Simulation summary

crystal & space group & theory & remark & magnetization M [μB per atom] \\
\hline
RbGe2SiP3 & Pmc21 & HSEsol & - & 0.00 \\
Rb$_{2}$PdPtS$_{3}$ & Fmmm & r²SCAN+rVV10 & - & 0.00 \\
Ta$_{3}$Co$_{8}$Ni & P4/mmm & r²SCAN & - & 0.37 \\
Hf2Re3Al & P63/mmc & r²SCAN & - & 0.00 \\
Heusler Cu$_{2}$TiIn & Fm$\bar{3}$m & r²SCAN & - & 0.00 \\
ordered Mg$_{0.4}$Zn$_{0.6}$Te$_{0.2}$S$_{0.8}$ & R3m & r²SCAN & - & 0.00 \\
NaCa$_{5}$Nb$_{6}$O$_{19}$ & Cmc2$_{1}$ & r²SCAN & - & 0.00 \\
TaHSe$_{2}$ & R3m & r²SCAN+rVV10 & - & 0.00 \\
CrTa$_{5}$Te$_{4}$ & Cmmm & r²SCAN+rVV10 & - & 0.00 \\
Cs$_{2}$Pb$_{2}$O$_{3}$ & I4$_{1}$/a & HSE & - & 0.00 \\
LiAl$_{16}$Te$_{8}$S$_{16}$ & Cm & r²SCAN & the magnetic order is undecided & 0.02 \\
SrCa(O2)2 & I41/amd & r²SCAN+rVV10 & - & 0.00 \\